Crystal & Case & Theory & Remark & ¹⁷O NMR quadrupolar coupling parameter C_Q [MHz] \\
\hline
low-density amorphous InGaZnO4 (4.75 g/cm³) & O atom (bonded to 2 In and 1 Ga; 2.92 Å from the defect) at interstitial H (charge -1; as a hydroxyl; nearest metals In at 2.6 Å, Zn at 2.7 Å, In at 2.7 Å, Ga at 3.0 Å and Ga at 3.1 Å) & LAK on r2SCAN geometries & such values missed their lab check; a learned potential made the glass; metals trap two of the electrons, and in HSE06 such forms are almost never as stable as charge +1 & 4.56 \\